Simulation summary

Calculations on gaseous BCl3(OMe2) (name: trichloro(dimethyl ether)boron) with ωB97X-D3(BJ) yield a Hirshfeld charge q(B) of 0.10 e, a lowest Hirshfeld (stockholder) charge at any one chlorine centre of -0.16 e, a maximum Cl partial atomic charge (Hirshfeld) of -0.14 e and a Hirshfeld charge on the dimethyl ether ligand of 0.35 e.
With DD-PBE0 on r2SCAN geometries, we obtain for Ba interstitial in hydrogenated amorphous silicon carbonitride (a-SiCN:H, 39 at.% H) (averaged over the lowest-energy site in each cell) (remark: not checked against measurements; the glass is a bond-switching model) a (2+/0) defect level above the top of the valence band of 2.75 eV.
Calculations on gaseous [Sc(SMe)3]2 with PBE0-D3(BJ) yield a μ of 0.01 D, a HOMO energy, E_HOMO of -6.71 eV, a calculated ε_LUMO − ε_HOMO of 4.44 eV, a zero-point vibrational energy (ZPVE) of 620.3 kJ mol⁻¹, a S°(298 K) of 718 J/(mol K) and a harmonic frequency of the strongest IR band of 426 cm-1.
Calculations on the reaction BH2N(CH3)2* → BHN(CH3)2* + H* on Mo(110) with rev-vdW-DF2 yield a breaking B-H bond distance at the TS of 2.03 angstrom, an imaginary frequency of the transition state (magnitude, rigid slab) of 710 cm-1, a q_ads(TS), net Bader charge of -0.76 e and an E_ZPE(TS) − E_ZPE(IS) of -0.13 eV.
With DFT (r2SCAN), we obtain for an O atom (bonded to 2 In, 1 Ga and 1 Zn at 1.81 to 2.41 Å) in amorphous InGaZnO4 with a low mass density of 4.75 g cm⁻³ (quenched structure 8, no defects) (remark: such values missed their lab check; a learned potential made the glass) a ¹⁷O quadrupolar coupling constant C_Q of -3.38 MHz and a η_Q of 0.63.
With transition-state theory on rev-vdW-DF2//r2SCAN+rVV10, we obtain for the reaction Ru(tmm)(CO)3 → Ru(tmm)(CO)3* (between the inhibitors; Ru(tmm)(CO)3 = tricarbonyl(trimethylenemethane)ruthenium) at a full inhibitor layer of thiophene (bound by thiophene → C4H4S*; 2.5 per nm²), less one molecule per cell, on bare (0001) face of ruthenium (lateral cell area 1.57 nm², under 10 Pa of gas) (remark: not checked against measurements; from a constrained structure, not a true saddle; the product can fall back, so it assumes a further step that takes 1 s; the top may be a constrained point on the way into the layer; with estimated vibrations) a log₁₀ of the net reaction rate per surface site (s⁻¹) at 150 °C, side reactions ignored of 2.5, a log₁₀ of the net reaction rate per surface site (s⁻¹) at 250 °C, side reactions ignored of -0.1 and a log₁₀ of the net reaction rate per surface site (s⁻¹) at 350 °C, side reactions ignored of -2.3.
With r2SCAN + T-matrix, we obtain for a substitutional lithium impurity at the carbon site (Li(C)) in 4H-SiC (4H, C k site, +3 charge state, off-center Li, resembling a vacancy–interstitial pair) (remark: not checked against measurements; the defect's scattering is probably a little low; a weak resonance can come from the cell's size) a frequency of resonant phonon scattering of 3.5 THz.
With optB88-vdW//r2SCAN+rVV10, we obtain for the reaction N-[C3H7Cl2Si]* + MoO2Cl2 → N-MoOCl2(O[C3H7Cl2Si])* at a full inhibitor layer of trichloro(propyl)silane (bound by Si(nPr)Cl3 + H* → SiC3H7Cl2* + HCl; 2.6 per nm²) on a-Si3N4 slab terminated by NH2 (4.3 nm⁻²) and NH (4.3 nm⁻²) (cell footprint 1.16 nm²) (remark: not checked against measurements; its edge-sharing tetrahedra may be unusually reactive; one patch of a glass that a learned potential made; the slab has a lower form) a ΔE, separated reactants → adsorbed products of -0.29 eV.
With hybrid DFT (HSE06), we obtain for Sc on Si's site in diamond cubic Si (Fd-3m) (charge +1, Sc relaxed off the site) (remark: rough, as its electronic state depends on the k-points; rough, as it relaxed to another structure than r2SCAN's; that move may be an artifact of one k-point; rough, as its distortion may be an artifact of one k-point) a d(Sc–Si) for the nearest Si atom among the neighbours of Sc and of its original site of 2.56 angstrom, a k_stretch(Sc–Si) for the Si closest to Sc among those adjacent to it or to its initial site of 6.0 eV/Å², a d(Sc–Si) for the 2nd closest Si neighboring Sc or its starting site of 2.58 angstrom, a longitudinal force constant between Sc and the 2nd nearest of the Si atoms neighboring it or its starting site of 5.3 eV/Å², a scandium–silicon separation (3rd closest Si atom neighbouring Sc or its initial position) of 2.72 angstrom and a longitudinal spring constant between scandium and its 3rd nearest silicon atom among the neighbors of its relaxed and initial positions of 4.9 eV/Å².
Calculations on Al on Si's site next to F on O's site in alpha-quartz SiO2 (P3221) (charge +1, spin 1/2, about C1 symmetry, nucleus: O with 2 Si at 1.60 to 1.62 Å, 5.03 Å from the atom with the most spin) with r2SCAN on HSE06 geometries (remark: HSE06, which gave the structure, may spread the hole too far; in a test radical the isotropic part was over 25% off the all-electron value) yield a ¹⁷O isotropic hyperfine coupling constant of -5.43 MHz and an anisotropic ¹⁷O hyperfine coupling constant b (A∥ = a + 2b) of -4.23 MHz.
With r2SCAN+rVV10, we obtain for the 3-cation-layer unsupported (011) slab of polar Pmn2_1 HfO2 (orientation given for a 3.4 × 5.1 × 3.8 Å bulk cell, uncapped, face labels follow the film's initial, as-cut polarization) (remark: not checked against measurements; the film left that phase as it relaxed, and what it became depends on the search) an average cation Bader charge in cation layer 1 (counted from the positive polar surface) of 2.63 e, an average cation Bader charge in cation layer 2 (counted from the positive polar surface) of 2.67 e and an average cation Bader charge in cation layer 3 (counted from the positive polar surface) of 2.63 e.
With transition-state theory on r2SCAN+rVV10, we obtain for one Ar atom in amorphous Si28B24N54C8H10 cell representing SiBCN with 8 at.% H (at the bottleneck of one simulation cell, in a ring of 5 Si, 4 B, 1 C and 8 N atoms, centered 1.71 Å from the nearest atom of the unperturbed glass, shortest contact Ar–H 1.91 Å) (remark: not checked against measurements; the glass is a bond-switching model; may hold only below about 10^5 Pa; uncertain by an order of magnitude or more; a real film may be far more permeable) a log10 permeability coefficient (mol m⁻¹ s⁻¹ Pa⁻¹) for that cell at 25 °C, dilute gas of -25.7.
Calculations on an In atom (with a share of the trapped electrons; neighbours O at 2.15, 2.24, 2.24, 2.30 and 2.44 Å; nearest metal Ga at 2.68 Å; 2.86 Å from the defect) at interstitial H (charge -1; as a hydroxyl; nearest metals Ga at 2.4 Å, Ga at 2.5 Å, Ga at 2.5 Å, Ga at 2.8 Å and In at 2.9 Å) in a-InGaO (In:Ga = 1:1) with HSE06 on r2SCAN geometries (remark: such values missed their lab check, which had only other elements; a learned potential made the glass; it may ionize in a larger cell; metals trap two of the electrons, and in HSE06 such forms are almost never as stable as charge +1; includes a lasting rearrangement of the glass) yield a C_Q (e²qQ/h) of ¹¹⁵In of -324 MHz and a η_Q of 0.71.
With ωB97M-V//ωB97X-D3(BJ), we obtain for the formation of F⁺ and CHBr2 by cleavage of the rearranged molecular ion CHFBr2⁺ in the gas phase (remark: not checked against measurements) a D(0 K) of 11.76 eV.
Calculations on the reactant complex of the gas-phase protolysis Nb((CH3)3CN)(N(CH3)2)3 + HCOOH → Nb((CH3)3CN)(N(CH3)2)2(HCOO) + HN(CH3)2 (multiplicity: singlet) with ωB97X-D3(BJ) yield a H–N separation for the bond created by the reaction of 1.58 angstrom and a MBO of the H–N bond that forms in the reaction of 0.18.
Calculations on sulfur hopping between interstitial positions in TiAl intermetallic (P4/mmm, #123) (along the fastest direction [001], p(S2) = 1 bar, assuming a dilute solution and no compound formation) with r2SCAN+rVV10 + harmonic transition-state theory on rescaled r2SCAN geometries and vibrations (remark: not checked against measurements; run without spin, though r2SCAN would give the crystal moments) yield a log₁₀[Φ/(atoms m⁻¹ s⁻¹)] at 400 °C of 5.4 and a log₁₀[Φ/(atoms m⁻¹ s⁻¹)] at 800 °C of 10.1.